Simulation summary

Compound	Space group	System	Method	Remark	Result
(0 1 0) Al1 As2 Ga2 N1 surface	#8	d_slab = 7.5 Å	r2SCAN+SOC	doubtful: it includes the strain energy of another functional's geometry	surface energy 0.64 J/m²
Ti2NbAl9	C2/m	Ga substituting for Al (site 2 of 5), 1 in 27	GGA-PBEsol	-	substitution energy -0.04 eV
Cl6 Hg1 K2 Pb1	#146	Sr-on-K substitution (site 2 of 2), 1 of 6 replaced	optB88-vdW	-	net spin moment of the cell 0.989 μB; largest spin moment on one atom 0.369 μB
Bi2 In1 Se4	#166	-	r2SCAN+D4+SOC	-	density of states within about 0.2 eV of the Fermi level 0.596 states/eV per atom